With r²SCAN, we obtain for the (001) surface of Ti3GaN in Cmcm a surface energy of 2.25 J/m².